DFT results

| compound | case | method | remark | result |
|---|---|---|---|---|
| clean Mo(110) | reaction Hf(MeCp)2Me2 → HfC12H13* + H* + CH3* + CH3* (in which further bonds part too; Hf(MeCp)2Me2 = dimethylbis(methylcyclopentadienyl)hafnium), 1.12 nm² cell | r²SCAN+rVV10 | crowded by its periodic images; other bonds change too | Bader charge of the reacting Mo atom at the transition state 0.25 e; Bader charge of the reacting C atom at the transition state -0.42 e; Bader charge of the reacting H atom at the transition state -0.16 e |
| TiN(100) (clean surface) | reaction Mo(CO)6 → Mo(CO)5* + CO* at a full inhibitor layer of acetylacetone (enol) (bound by Hacac → C5H7O2* + ½ H2; 3.4 per nm²), less one molecule per cell,, 1.78 nm² cell | r²SCAN+rVV10 | - | Bader charge of the reacting Mo atom at the transition state 1.40 e; Bader charge of the reacting C atom at the transition state 0.65 e |